Crystal	Case	Functional	Remark	Dissociation energy at 0 K [eV]
dissociation of WBr4 into WBr3 and Br in the gas phase	-	ωB97M-V//ωB97X-D3(BJ)	not checked against measurements	3.14
dissociation of MoO3 into MoO2 and O in the gas phase	-	r²SCAN-D4//ωB97X-D3(BJ)	not checked against measurements	6.08
gas-phase dissociation ZnMe2(PMe3) → ZnMe2 + PMe3	-	ωB97M-V//ωB97X-D3(BJ)	not checked against measurements	0.26
reaction TiCl(NH2)3(g) → TiCl(NH2)2(g) + NH2(g)	-	PBE0-D3(BJ)//ωB97X-D3(BJ)	not checked against measurements	3.45
dissociation of BCl(NH2)2 into B(NH2)2 and Cl in the gas phase	-	CCSD(T)//ωB97X-D3(BJ)	not checked against measurements	5.29
reaction Sn(SiCl3)Cl3(g) → SnCl3(g) + SiCl3(g)	-	r²SCAN-D4//ωB97X-D3(BJ)	not checked against measurements	2.34
the gas-phase dissociation InH3(CO) → InH3 + CO	-	B2GP-PLYP-D3(BJ)//ωB97X-D3(BJ)	not checked against measurements	0.25
gas-phase dissociation Al(nPr)Cl2 → Al(nPr)Cl + Cl	-	PBE0-D3(BJ)//ωB97X-D3(BJ)	not checked against measurements	4.96
gas-phase dissociation Sn(OH)(OiPr) → Sn(OiPr) + OH	-	B2GP-PLYP-D3(BJ)//ωB97X-D3(BJ)	not checked against measurements	4.08
dissociation of MoF3(NH2) into MoF2(NH2) and F in the gas phase	-	PBE0-D3(BJ)//ωB97X-D3(BJ)	not checked against measurements	4.49
gas-phase dissociation TiEtCl3 → TiEtCl2 + Cl	-	B2GP-PLYP-D3(BJ)//ωB97X-D3(BJ)	not checked against measurements	4.39
the gas-phase dissociation SF4Br → SF3Br + F	-	PBE0-D3(BJ)//ωB97X-D3(BJ)	not checked against measurements; a species has a lower, rearranged form; the neutral has a lower form	1.58
gas-phase dissociation GaMe(CF3) → GaMe + CF3	-	r²SCAN-D4//ωB97X-D3(BJ)	not checked against measurements	1.46
gas-phase dissociation W(O)Me → WO + CH3	-	CCSD(T)//ωB97X-D3(BJ)	not checked against measurements; a ground state's spin is unsure	2.53
gas-phase dissociation BH2(OtBu) → BH(OtBu) + H	-	B2GP-PLYP-D3(BJ)//ωB97X-D3(BJ)	not checked against measurements	4.31
gas-phase dissociation Ni(CO)3(py) → Ni(CO)3 + pyridine	py: pyridine	ωB97M-V//ωB97X-D3(BJ)	not checked against measurements	0.65
bond scission in a free Sn(NH2) molecule yielding Sn and NH2	-	PBE0-D3(BJ)//ωB97X-D3(BJ)	not checked against measurements; an atom's spin-orbit lowering may be too small	2.97
gas-phase dissociation ScMe → Sc + CH3	-	B2GP-PLYP-D3(BJ)//ωB97X-D3(BJ)	not checked against measurements	2.18
reaction TaF(OH)(g) → TaF(g) + OH(g)	-	ωB97M-V//ωB97X-D3(BJ)	not checked against measurements; a ground state's spin is unsure	5.30
dissociation of ZnCl(OH) into Zn(OH) and Cl in the gas phase	-	ωB97M-V//ωB97X-D3(BJ)	not checked against measurements	4.50
reaction Fe(CO)(NO)2(g) → Fe(NO)2(g) + CO(g)	-	B2GP-PLYP-D3(BJ)//ωB97X-D3(BJ)	not checked against measurements	0.87
gas-phase dissociation IrCp(OH2) → Ir(OH2) + Cp	-	PBE0-D3(BJ)//ωB97X-D3(BJ)	not checked against measurements; includes a large, rough spin-orbit shift; a ground state's spin is unsure	3.49
the gas-phase dissociation Fe(CO)4(NH3) → Fe(CO)4 + NH3	-	PBE0-D3(BJ)//ωB97X-D3(BJ)	not checked against measurements; the double hybrid and the other functionals disagree; a ground state's spin is unsure	0.91
gas-phase dissociation InMe(SMe) → InMe + SMe	-	r²SCAN-D4//ωB97X-D3(BJ)	not checked against measurements	1.69
dissociation of NF2Cl into NF2 and Cl in the gas phase	-	PBE0-D3(BJ)//ωB97X-D3(BJ)	not checked against measurements	1.41
gas-phase dissociation AlCl(OEt) → Al(OEt) + Cl	-	PBE0-D3(BJ)//ωB97X-D3(BJ)	not checked against measurements	3.08
dissociation of GeOF2 into GeOF and F in the gas phase	-	ωB97M-V//ωB97X-D3(BJ)	not checked against measurements	4.43
gas-phase dissociation SnCl3(OMe) → SnCl2(OMe) + Cl	-	r²SCAN-D4//ωB97X-D3(BJ)	not checked against measurements	3.47
the gas-phase dissociation SiH3SiH → Si(SiH3) + H	-	r²SCAN-D4//ωB97X-D3(BJ)	not checked against measurements	3.07
gas-phase dissociation MoO2EtCl → Mo(O)EtCl + O	-	ωB97M-V//ωB97X-D3(BJ)	not checked against measurements; a ground state's spin is unsure	6.17
gas-phase dissociation n-C3F7OCF=CF2 → n-C3F7 + CF2CFO	parent molecule: perfluoro(propyl vinyl ether)	ωB97M-V//ωB97X-D3(BJ)	not checked against measurements	2.17
dissociation of GaCl2(OH2) into GaCl(OH2) and Cl in the gas phase	-	B2GP-PLYP-D3(BJ)//ωB97X-D3(BJ)	not checked against measurements	2.29